Computed values

Ti2Pt3Zn2 (R-3m), (0001) surface, 19.9 Å film
functional: optPBE-vdW
surface energy: 0.87 J/m²